First-principles data

At the RPBE//rev-vdW-DF2 level, the CH3C(O)O* + O* → CH2C(O)O* + OH* step on the (10-11) surface of Ru shows a reaction barrier referenced to the separately adsorbed reactants of 1.91 eV. At the rev-vdW-DF2 level, the reaction Mo(N(CH3)2)4* + O* → Mo(CH3NCH2)(N(CH3)2)3* + OH* on Mo(111) (remark: this method missed its lab check) shows a reaction barrier referenced to the separately adsorbed reactants of 0.73 eV.